{"compound": "Ta2W3CN4", "space_group": "P-6m2", "system": "+1% biaxial strain in the (11-20) plane", "method": "PET-OMat-S (machine-learned potential)", "volume [Å³ per atom]": 11}
{"compound": "Mg₄TeSeS₂", "space_group": "Cm", "method": "DFT (PBEsol)", "formation energy [eV per atom]": -1.2}
{"compound": "ScIn2YN4", "space_group": "P3m1", "system": "+3% biaxial strain in the (11-20) plane", "method": "DFT (PBEsol)", "volume [Å³ per atom]": 16}
{"compound": "ScLiO₂", "space_group": "R-3m", "method": "SevenNet-l3i5 (machine-learned potential)", "volume [Å³ per atom]": 10}
{"compound": "Zr₃HfO₈", "space_group": "P-4m2", "method": "DFT (PBE)", "theoretical band gap [eV]": 4.2}
{"compound": "Al₄GaSb₅", "space_group": "I-4", "method": "AM05", "mean electron effective mass [electron masses]": 0.07}
{"compound": "TaLaO₄", "space_group": "P2/c", "method": "DFT (PBEsol)", "density [g/cm³]": 7.840, "mean distance to the nearest neighbour [Å]": 2.002, "lattice constant a [Å]": 5.295, "lattice constant b [Å]": 5.671, "lattice constant c [Å]": 5.455, "β of the conventional cell [°]": 96.99}
{"compound": "ZB InP", "system": "[110] axis strained uniaxially by -0.75%", "method": "DFT (r2SCAN)", "mean electron effective mass [electron masses]": 0.08, "measured": "unstrained InP (zincblende, F-43m): electron mass 0.077 m_e (300 K)"}
{"compound": "ZnCdMg₂O₄", "space_group": "Pm", "system": "+0.8% biaxial strain parallel to (001)", "method": "revPBE+D3(BJ)", "mean electron effective mass [electron masses]": 0.26}
{"compound": "Sn₃Ge₃N₈", "space_group": "R-3m", "method": "r2SCAN+D3(BJ)-ATM", "elastic Debye temperature [K]": 656.1}
{"compound": "CuAg₂Mn₉O₁₆", "space_group": "C222", "method": "PBE+U", "largest spin moment on one atom [μB]": 4.570}
{"compound": "TaS₂", "system": "2D slab", "method": "DFT (PBE)", "work function [eV]": 5.1}
{"compound": "ScPbSbBr2", "space_group": "P-6m2", "method": "hybrid DFT (HSE06)", "theoretical band gap [eV]": 1.1}
{"compound": "AgAlS2", "space_group": "P3m1", "method": "DFT (PBE)", "hole mass (harmonic mean over directions) [m_e]": 0.773}
{"compound": "δ′-Ti₂N", "system": "+3% biaxial strain parallel to (001)", "method": "LDA (VWN)", "density of states at the Fermi level [states/eV per atom]": 0.512}
{"compound": "Cr2CN", "space_group": "R-3m", "system": "spins ferromagnetic", "method": "DFT (PBEsol)", "net magnetic moment [μB per atom]": 0.7}